Computed values

We ran DFT-PBE on ZrTaSi2 (P4/mmm) and found that its density of states within about 0.2 eV of the Fermi energy is 0.522 states/eV per atom and its average Fermi velocity is 4.615 10⁵ m/s.